Within r2SCAN meta-GGA, Ga2O3 (C2/m) (β-gallia-type structure, axes b < c < a, β = 104°, in compression along [001], other stresses relaxed) is found to have a Ga-O bond length (most elongated or least shortened bond) under a compressive strain of 10% of 2.016 Å.